{"formula": "amorphous In-Zn mixed oxide with a molar In-to-Zn ratio of 1:2", "case": "Zn atom (neighbours O at 1.94, 1.97, 2.08 and 2.22 Å; H at 1.75 Å; nearest metal Zn at 2.81 Å; 1.75 Å from the defect) at interstitial H (charge -1; as H on metal; nearest metals Zn at 1.8 Å, In at 2.0 Å, In at 2.1 Å, Zn at 2.9 Å and Zn at 2.9 Å)", "xc": "LAK on r2SCAN geometries", "remark": "such values missed their lab check; a learned potential made the glass; usually not the lowest form at this charge; includes a lasting rearrangement of the glass; the sign means little, as η is near 1", "⁶⁷Zn C_Q [MHz]": -14.1, "ηQ": 0.91}
{"formula": "amorphous Ga-Zn mixed oxide with a molar Ga-to-Zn ratio of 1:5", "case": "Zn atom (bonded to 4 O; 3.31 Å from the defect) at an O vacancy holding one H (charge -1; as H on metal; the missing O was bonded to 1 Ga and 3 Zn; nearest metals Ga at 1.7 Å, Zn at 1.8 Å, Zn at 2.3 Å, Zn at 2.6 Å and Zn at 3.1 Å)", "xc": "r²SCAN", "remark": "such values missed their lab check; a learned potential made the glass; it may ionize in a larger cell; metals trap two of the electrons, and in HSE06 such forms are almost never as stable as charge +1", "⁶⁷Zn C_Q [MHz]": 14.9, "ηQ": 0.77}
{"formula": "amorphous 1:3:2 indium-gallium-zinc oxide", "case": "Zn atom (bonded to 4 O; to 5 O without the defect; 2.50 Å from the defect) at an O vacancy (charge 0; the missing O was bonded to 1 In, 1 Ga and 2 Zn; nearest metals In at 1.5 Å, Zn at 1.8 Å, Ga at 2.0 Å, Zn at 2.5 Å and Ga at 3.6 Å)", "xc": "LAK on r2SCAN geometries", "remark": "such values missed their lab check; a learned potential made the glass", "⁶⁷Zn C_Q [MHz]": 20.4}
{"formula": "amorphous Ga-Zn mixed oxide with a molar Ga-to-Zn ratio of 1:2", "case": "Zn atom (bonded to 4 O; 2.71 Å from the defect) at interstitial H (charge -1; as a hydroxyl; nearest metals Zn at 2.4 Å, Zn at 2.4 Å, Zn at 2.7 Å, Zn at 2.9 Å and Ga at 3.3 Å)", "xc": "HSE06 on r2SCAN geometries", "remark": "such values missed their lab check; a learned potential made the glass; metals trap two of the electrons, and in HSE06 such forms are almost never as stable as charge +1; includes a lasting rearrangement of the glass", "⁶⁷Zn C_Q [MHz]": 27.9}
{"formula": "amorphous 1:1:2 indium-gallium-zinc oxide", "case": "Zn atom (bonded to 4 O; 3.90 Å from the defect) at an O vacancy holding one H (charge -1; as H on metal; the missing O was bonded to 1 Ga and 2 Zn; nearest metals Zn at 1.6 Å, Ga at 1.7 Å, Zn at 2.1 Å, Zn at 3.2 Å and Ga at 3.3 Å)", "xc": "LAK on r2SCAN geometries", "remark": "such values missed their lab check; a learned potential made the glass; it may ionize in a larger cell; metals trap two of the electrons, and in HSE06 such forms are almost never as stable as charge +1", "⁶⁷Zn C_Q [MHz]": -30.6}
{"formula": "amorphous 3:1:2 indium-gallium-zinc oxide", "case": "Zn atom (bonded to 4 O; 2.82 Å from the defect) at interstitial H (charge -1; as a hydroxyl; nearest metals Ga at 2.3 Å, Zn at 2.5 Å, In at 2.6 Å, In at 2.8 Å and Zn at 2.8 Å)", "xc": "HSE06 on r2SCAN geometries", "remark": "such values missed their lab check; a learned potential made the glass; it may ionize in a larger cell; metals trap two of the electrons, and in HSE06 such forms are almost never as stable as charge +1", "⁶⁷Zn C_Q [MHz]": 12.2}
{"formula": "amorphous Ga-Zn oxide (Ga:Zn = 2:1)", "case": "Zn atom (bonded to 4 O; 3.47 Å from the defect) at an O vacancy holding one H (charge -1; as H on metal; the missing O was bonded to 3 Ga; nearest metals Ga at 1.2 Å, Ga at 1.8 Å, Ga at 2.8 Å, Ga at 2.9 Å and Zn at 3.5 Å)", "xc": "r²SCAN", "remark": "such values missed their lab check; a learned potential made the glass; metals trap two of the electrons", "⁶⁷Zn C_Q [MHz]": 24.9, "ηQ": 0.83}
{"formula": "amorphous InGaZnO4", "case": "Zn atom (bonded to 4 O; 3.31 Å from the defect) at an O vacancy with one H 4.0 Å away (charge -1; as H on metal; the missing O was bonded to 1 In, 1 Ga and 1 Zn; the metals nearest to the vacant site are Ga at 1.4 Å, In at 1.7 Å, Zn at 2.2 Å, Zn at 3.3 Å and In at 3.5 Å)", "xc": "r²SCAN", "remark": "such values missed their lab check; a learned potential made the glass; metals trap two of the electrons, and in HSE06 such forms are almost never as stable as charge +1", "⁶⁷Zn C_Q [MHz]": 17.1, "ηQ": 0.23}
{"formula": "amorphous 2:1:3 indium-gallium-zinc oxide", "case": "Zn atom (bonded to 4 O; 3.39 Å from the defect) at interstitial H (charge -1; as H on metal; nearest metals In at 1.8 Å, Zn at 2.4 Å, Zn at 2.5 Å, In at 2.8 Å and Zn at 3.0 Å)", "xc": "HSE06 on r2SCAN geometries", "remark": "such values missed their lab check; a learned potential made the glass; usually not the lowest form at this charge", "⁶⁷Zn C_Q [MHz]": -30.1}
{"formula": "amorphous 1:3:6 indium-gallium-zinc oxide", "case": "Zn atom (bonded to 4 O; 3.38 Å from the defect) at interstitial H (charge -1; as H on metal; nearest metals Zn at 1.6 Å, Zn at 1.8 Å, Ga at 2.5 Å, Zn at 3.1 Å and Zn at 3.3 Å)", "xc": "LAK on r2SCAN geometries", "remark": "such values missed their lab check; a learned potential made the glass; usually not the lowest form at this charge", "⁶⁷Zn C_Q [MHz]": 19.7}
{"formula": "amorphous In-Ga-Zn oxide (In:Ga:Zn = 2:1:2)", "case": "Zn atom (bonded to 4 O at 1.92 to 2.08 Å), defect-free, quenched sample 6", "xc": "LAK on r2SCAN geometries", "remark": "such values missed their lab check; a learned potential made the glass", "⁶⁷Zn C_Q [MHz]": -18.8}
{"formula": "amorphous In-Zn mixed oxide with a molar In-to-Zn ratio of 1:5", "case": "Zn atom (bonded to 5 O; to 4 O without the defect; 3.63 Å from the defect) at an O vacancy (charge +2; the missing O was bonded to 4 Zn; nearest metals Zn at 2.1 Å, Zn at 2.4 Å, Zn at 2.5 Å, Zn at 3.1 Å and Zn at 3.2 Å)", "xc": "LAK on r2SCAN geometries", "remark": "such values missed their lab check; a learned potential made the glass; includes a lasting rearrangement of the glass", "⁶⁷Zn C_Q [MHz]": 19.2}